Calculated properties

Calculations on an O atom (bonded to 3 Ga; 3.29 Å from the defect) at interstitial H (charge +1; as a hydroxyl; nearest metals Zn at 2.4 Å, Zn at 2.4 Å, Zn at 2.4 Å, Ga at 2.6 Å and Zn at 2.8 Å) in gallium zinc oxide (amorphous, 1 Ga per 2 Zn) with DFT-r2SCAN (remark: such values missed their lab check; a learned potential made the glass; includes a lasting rearrangement of the glass) yield a ¹⁷O NMR quadrupolar coupling parameter C_Q of 6.07 MHz and an asymmetry η$_Q$ of the quadrupole coupling tensor of 0.43.

Calculations on substitutional manganese on the titanium site in hexagonal TiB$_2$ (P6/mmm, hexagonal) (rich limits set by the pure elements or spontaneous vacancies, ignoring other compounds) with PBEsol on r2SCAN geometries (remark: not checked against measurements; may not be converged with the cell's size) yield a dissolution energy of Mn from bulk Mn (Ti-rich) of 3.21 eV and a dissolution energy of Mn from bulk Mn (B-rich) of -0.18 eV.

With harmonic transition-state theory on rev-vdW-DF2, we obtain for the surface reaction Pt(PF$_3$)$_2$_ads → Pt(PF$_3$)_ads + PF$_3$_ads over Pt(111) (remark: this method missed its lab check on barriers; the barrier may be far too high, as the top wasn't joined to the reactant; no saddle, as the path falls straight to the products) a decadic logarithm of the forward rate coefficient in s⁻¹ at 200 °C of 8.6, a decadic logarithm of the forward rate coefficient in s⁻¹ at 300 °C of 9.2, a decadic logarithm of the forward rate coefficient in s⁻¹ at 400 °C of 9.6 and a 300 °C reverse rate constant per site at unit coverages, log10(k/s⁻¹) of 8.4.

With optB86b-vdW, we obtain for monolayer ZrSe2 on a polar monolayer of CuBiP2Se6 (√3×√3 on 1×1 cells, rotated by 30°, the polar layer strained to fit, the polar layer's dipole away from ZrSe2, which lies on its side without the Cu) (remark: not checked against measurements) an electrostatic potential step ΔV (upper minus lower vacuum) of -0.468 V.

With one-shot HSE06 on r2SCAN+rVV10 orbitals and geometries, we obtain for a free-standing (101)-oriented anatase TiO$_2$ film (I41/amd, 6 cation layers thick) (2×1 cell, bare, doped with 2 Y for Ti and 1 O vacancy per 39 Å² cell, dopants in the outermost cation layer) (remark: not checked against measurements; one-shot gaps come out too wide in this compound; the k-mesh can miss a band edge) an EA (surface nearest the dopants) of 2.97 eV, an electron affinity (EA) at the face farther from the dopants of 4.24 eV and a calculated bandgap (counting any surface states) of 4.15 eV.

With HSE06 on r2SCAN geometries, we obtain for an In atom (bonded to 5 O; 3.14 Å from the defect) at an O vacancy with one H 2.5 Å away (charge -1; as H on metal; the missing O was bonded to 4 In; the metals nearest to the vacant site are In at 1.9 Å, In at 2.0 Å, In at 2.0 Å, In at 2.4 Å and In at 3.7 Å) in non-crystalline In–Ga–Zn oxide with [In]:[Ga]:[Zn] = 4:1:1 (remark: such values missed their lab check, which had only other elements; a learned potential made the glass; the structure isn't a minimum in HSE06; it may ionize in a larger cell; metals trap two of the electrons, and in HSE06 such forms are almost never as stable as charge +1; includes a lasting rearrangement of the glass) a ¹¹⁵In quadrupolar coupling constant C_Q of 247 MHz.

Calculations on the surface step Zr(CH$_3$C(CH$_2$)CH$_3$)F$_3$* → ZrF$_3$* + CH$_3$C(CH$_2$)CH$_3$* on ZrAl$_3$(110) (D023 structure, Al-terminated) with harmonic transition-state theory on rev-vdW-DF2 (remark: this method missed its lab check on barriers) yield a decadic logarithm of the forward rate coefficient in s⁻¹ at 200 °C of -0.4, a decadic logarithm of the forward rate coefficient in s⁻¹ at 300 °C of 1.9, a decadic logarithm of the forward rate coefficient in s⁻¹ at 400 °C of 3.6 and a 300 °C reverse rate constant per site at unit coverages, log10(k/s⁻¹) of 6.3.

With LAK on r2SCAN geometries, we obtain for a Ga atom (bonded to 4 O; 3.66 Å from the defect) at an O vacancy holding one H (charge -1; as H on metal; the missing O was bonded to 2 Ga and 1 Zn; nearest metals Zn at 1.7 Å, Ga at 1.9 Å, Zn at 2.5 Å, Zn at 3.0 Å and Ga at 3.1 Å) in amorphous Ga-Zn oxide (Ga:Zn = 1:1) (remark: such values missed their lab check; a learned potential made the glass; metals trap two of the electrons; includes a lasting rearrangement of the glass; the sign means little, as η is near 1) a ⁷¹Ga quadrupolar coupling constant C_Q of -19.7 MHz.

Calculations on Sn interstitial in a-W$_{39}$Si$_{23}$N$_{38}$ (relaxed from the largest voids, mean over sites) with RPBE on r2SCAN geometries (remark: the same calculation in r2SCAN missed its lab check; a learned potential made the glass; an estimate, as the glass settled further at some sites; other atoms move most in some hops; the glass settled further at some sites; single hops understate the barrier to diffusion) yield an E$_{sol}$ at the TS of the minimum-barrier hop (vs. bulk Sn) of 3.50 eV.

Calculations on S on O's site next to a vacancy of O in β-Ga2O3 (C2/m) (charge +1, spin 1/2, on the O site with 3 Ga at a mean 1.91 Å and the O site with 3 Ga at a mean 1.91 Å, about C1 symmetry, nucleus: Ga with 3 O at 1.85 to 1.89 Å, with the most spin) with r2SCAN on HSE06 geometries (remark: this charge is never the stable one; the isotropic part lacks core polarization; in a test radical the isotropic part was over 25% off the all-electron value) yield a Fermi contact term for ⁶⁹Ga of 2155 MHz and a ⁶⁹Ga anisotropic hyperfine parameter b (A∥ = a + 2b) of 62.4 MHz.

With ωB97X-D3(BJ), we obtain for the product adduct in the gas-phase ligand-exchange reaction of Ta(CH3O)5 with AlCl3 to give Ta(CH3O)4Cl and Al(CH3O)Cl2 (2S+1 = 1) a distance between the Ta and O atoms whose bond is broken in the reaction of 2.15 Å, a Ta-O Mayer bond order (bond broken by the reaction) of 0.48, a distance between the Al and Cl atoms whose bond is broken in the reaction of 3.57 Å, an Al-Cl Mayer bond order (bond broken by the reaction) of 0.00, a d(Ta–Cl) for the bond formed by the reaction of 2.42 Å and a MBO(Ta–Cl) for the bond formed during the reaction of 0.99.

With rev-vdW-DF2, we obtain for the reaction Rh(Cp)* → Rh(cyclo[CCHCHCHCH])* + H* on Al/Rh-terminated RhAl(110) precovered with 2.0 Al(CH3) per nm² (1.01 nm² cell) (remark: this method missed its lab check on clean surfaces' barriers; an adsorbed state may be short-lived) a reverse barrier height, E$_b$,rev, from products at infinite separation on the surface of 0.59 eV.

With DFT-r2SCAN, we obtain for a substrate-free layer, 0.22 nm thick, parallel to the (110) plane of tetragonal Os$_2$Al$_3$ (I4/mmm, tetragonal) (1 atomic layer) (remark: magnetic here, unlike the bulk, perhaps spuriously) a Fermi-level DOS per atom of 0.542 states/(eV atom).

With r2SCAN+rVV10, we obtain for the band of the O-H stretch of hydrogen-bonded OH bonded to Hf and Si (one mode per cell) at the reacting site before the step O-HfCl3* + O → O-HfOCl2* + Cl (earlier: HfCl4 binds at O-H and loses Cl as HCl) on α-cristobalite SiO$_2$(101) slab bearing 4.9 single silanols (≡Si-OH) per square nanometer of surface (1.6 nm² cell) a d$_{avg}$ of the bonds involved in the stretching mode of 0.978 Å, a Cartesian harmonic force constant k coupling the two atoms along their bond of 42.9 eV/Å² and a d$_{HB}$(H···O) of 2.15 Å.

Calculations on O trapped at a vacancy of Zr in ZrC (Fm-3m) (O next to 5 Zr, host C displaced off the lattice sites) with PBEsol on rescaled r2SCAN geometries (remark: not checked against measurements; the lone vacancy reconstructs, with host C displaced off the lattice sites) yield a ZPE-uncorrected E$_{bind}$(O_i–vacancy) with attraction taken as positive of 4.34 eV and a zero-point-corrected vacancy binding energy E$_{bind}$ of interstitial O (ZPE from r2SCAN, positive when binding is favorable) of 4.33 eV.

Calculations on F occupying the oxygen site in amorphous 1:4:1 In-Ga-Zn oxide (at an O site originally bonded to Ga at 1.82 Å, Ga at 1.83 Å, Zn at 2.02 Å, Fermi level at the conduction band minimum, against ½F2 and ½O2) with DFT-HSE06 (remark: a learned potential made the glass; not checked against measurements; one site in one model; it settled at another place or with other bonds; includes a lasting rearrangement of the glass) yield a charged-state formation energy (q = +1) of -0.47 eV.

Calculations on a metal with a share of the trapped electrons at an O vacancy (charge 0) in amorphous InGaZnO4 (cooled at 3 K/ps) with r2SCAN ΔSCF (remark: not checked against measurements; a learned potential made the glass) yield a Ga 2p binding energy minus its mean value in the defect-free film (averaged over 20 Ga sites) of -0.38 eV, a minimum Ga 2p core-level shift (CLS) across 20 Ga sites, referenced to the mean Ga binding energy in the defect-free film of -0.91 eV, a Ga 2p BE shift vs. the defect-free film's Ga mean (highest of 20 sites occupied by Ga) of 0.09 eV and a 1σ width of the Ga 2p core-level shift (CLS) distribution for the 20 sites where that species is Ga of 0.27 eV.

Calculations on the reaction cyclo[C(CH2CH3)CH2CH2CH2CH2]* → cyclo[C(CH2CH3)CH2CH2CH2CH]* + H* on Al-terminated Ni2Al3(10-11) with harmonic transition-state theory on r2SCAN+rVV10//rev-vdW-DF2 (remark: the same calculation in rev-vdW-DF2 missed its lab check on barriers) yield a decadic logarithm of the forward rate coefficient in s⁻¹ at 200 °C of 2.1, a decadic logarithm of the forward rate coefficient in s⁻¹ at 300 °C of 4.1, a decadic logarithm of the forward rate coefficient in s⁻¹ at 400 °C of 5.5 and a 300 °C reverse rate constant per site at unit coverages, log10(k/s⁻¹) of 0.0.

With r2SCAN+rVV10, we obtain for the reaction N-H* + AlH3(NEtMe2) → N-AlH2(NEtMe2)* + H2 (first ligand exchange) on NH$_2$/H-terminated AlN(10-10) (one NH$_2$ per surface Al, one H per surface N) (0.93 nm² cell) a final-state Al–N bond length (new bond) of 1.92 Å.

With r2SCAN+rVV10, we obtain for the etch step *In + *OH + HCl(g) → *In-Cl + H2O(g) (HCl turning OH into H2O; once the site has reacted with 1 HCl) on clean bixbyite In$_2$O$_3$(111) surface (1.78 nm² cell) a change in supercell dipole along the outward surface normal, from the pre-reaction surface to the post-reaction surface free of gaseous products of -0.25 e Å.

Calculations on H-precovered Ir(211) (9.1 H per nm²) with adsorbed H$_2$ (1.09 nm² cell) with RPBE//rev-vdW-DF2 (remark: the same calculation in rev-vdW-DF2 missed its lab check on clean surfaces; an adsorbed state may be short-lived; it may split as it lands) yield a change in adsorbate binding energy from the clean surface (positive = weakened, negative = strengthened) of 0.01 eV.

With RPBE on r2SCAN geometries, we obtain for vacancy-assisted antimony migration in trigonal Ta$_2$C (P-3m1, trigonal) (on Ta's site, paired with a vacancy of Ta, rich limits set by the pure elements or spontaneous vacancies, ignoring other compounds) (remark: the same calculation in r2SCAN missed its lab check; diffusion in real samples may be far faster) a diffusion activation energy at the equilibrium vacancy concentration under Ta-rich conditions of 8.11 eV and a diffusion activation energy at the equilibrium vacancy concentration under C-rich conditions of 7.12 eV.

Calculations on the band of the bend of CH bonded to two C (the 9th highest in wavenumber of 9 such; one mode per cell) at the reacting site after the step N-H* + SiPh(OMe)3 → N-SiPh(OMe)2* + MeOH on β-Si$_3$N$_4$(0001) surface terminated with 6.0 NH$_2$ and 6.0 NH per nm² (1.5 nm² cell) with rev-vdW-DF2 (remark: such values missed their lab check in r2SCAN+rVV10; the product may have lower forms) yield a vibrational frequency in the harmonic approximation of 690 cm-1.

Calculations on an O atom (bonded to 1 In and 2 Ga; 2.84 Å from the defect) at an O vacancy (charge +2; the missing O was bonded to 3 Ga; nearest metals Ga at 1.9 Å, Ga at 2.2 Å, Ga at 2.6 Å, In at 2.8 Å and Ga at 3.1 Å) in indium gallium oxide (amorphous, 1 In per 2 Ga) with HSE06 on r2SCAN geometries (remark: such values missed their lab check; a learned potential made the glass; includes a lasting rearrangement of the glass; the sign means little, as η is near 1) yield a ¹⁷O NMR quadrupolar coupling parameter C_Q of 5.33 MHz.

Calculations on the aqueous cleavage of the Si-O bond of Si(OH)F2-OH by HO2⁻ (keeping its O-O bond) (3 further explicit waters, etchant at 1 mol/L, associative path) with ωB97M-V/C-PCM//B3LYP-D4 (remark: this method missed its lab check) yield a Gibbs free energy of association of the separated reactants into the reactant complex at 25 °C of -42.1 kJ mol⁻¹, a first transition-state free energy referenced to the reactants at infinite separation (silicon–oxygen bond formation, 25 °C) of 1.2 kJ mol⁻¹, a free energy of the adduct intermediate relative to the isolated reactants at 25 °C of -46.1 kJ mol⁻¹, a G$_{rel}$ of transition state 2 (H transfer and Si–O bond rupture, 25 °C, zero at the isolated reactants) of 29.7 kJ mol⁻¹ and a ΔG of the product complex vs. separated reactants (25 °C) of -19.9 kJ mol⁻¹.

Calculations on a tin–nitrogen defect pair (Sn$_{Ga}$–N$_{i}$) in GaN (charge 0, C1 but nearly Cs symmetry, local vibrational mode: the 3rd highest of 4, in a phonon gap) with HSE06 at r2SCAN's lattice (remark: its lab check passed, but had no case like this) yield a vibrational frequency in the harmonic approximation of 527 cm-1.

With DFT-HSE06, we obtain for a fluorine–nitrogen defect pair (F$_{O}$–N$_{O}$) in rutile SnO$_2$ (charge +1, spin 1/2, about C2v symmetry) a total spin population on the F atoms of 0.00 electrons, a total spin population on the N atoms of 0.94 electrons, a total spin population on the O atoms of 0.09 electrons and a total spin population on the Sn atoms of -0.02 electrons.

Calculations on an O atom (of a hydroxyl; neighbours In at 2.10 Å (which has 5 O), In at 2.20 Å (6 O); H at 1.008 Å; 1.01 Å from the defect) at interstitial H (charge +1; as a hydroxyl; nearest metals Zn at 2.5 Å, In at 2.6 Å, In at 2.7 Å, Zn at 2.9 Å and In at 3.1 Å) in non-crystalline In–Ga–Zn oxide with [In]:[Ga]:[Zn] = 2:1:2 (1 eV broadening, energy scale calibrated to ZnO's measured peak) with LAK with a full core hole on r2SCAN geometries (remark: such values missed their lab check; a learned potential made the glass) yield a photon energy at which the O K-edge absorption cross section first reaches 0.25 Mb of 532.50 eV, an O K-edge XAS centroid (528–548 eV) of 539.37 eV, an oxygen K-edge absorption peak energy (1st of 2 peaks) of 533.6 eV and a position of the 2nd of 2 oxygen K-edge absorption peaks of 540.1 eV.

Calculations on a-Ru$_{65}$Ti$_{35}$ (melt-quenched) with r2SCAN on PBEsol geometries (remark: one sample is partly crystalline; a learned potential made the glass) yield a g(E$_F$) of 0.82 states/(eV atom).

Calculations on an adlayer of EtCp on Co/Si-terminated CoSi$_2$(110) (1.21 nm² cell) with rev-vdW-DF2 yield a surface work function at 0.8 adsorbates/nm² of 4.36 eV, an average QTAIM (Bader) charge per adsorbate at 0.8 nm⁻² of -0.58 e, a surface work function at 1.6 adsorbates/nm² of 3.96 eV, an average QTAIM (Bader) charge per adsorbate at 1.6 nm⁻² of -0.62 e, a surface work function at 2.5 adsorbates/nm² of 3.86 eV and an average QTAIM (Bader) charge per adsorbate at 2.5 nm⁻² of -1.26 e.

Calculations on the band of the in-plane vibration of H bonded to three Rh (the higher in wavenumber of 2 such; 2 modes per cell) at the reacting site after the step H2 → H* + H* (H2 dissociates at a bond to H) on bare rhodium (111) substrate (1.0 nm² cell) with DFT-PBEsol (remark: not checked against measurements; the product may have lower forms) yield an I$_{IR}$ per cell (E ⊥ surface) of 0.1 km/mol.

Calculations on a carbon–carbon defect pair (C$_{Ge}$–C$_{Ge}$) in Ge (net spin 0 μB at charge -2 and 1 μB at charge -3, in a metastable form at charge -2) with DFT-r2SCAN (remark: a lower electronic state was found; the pair isn't bound at some charges; other motions may carry the capture; such barriers missed their lab check, and real ones can be far lower) yield a Marcus hole-capture barrier, q = -3 of 0.37 eV.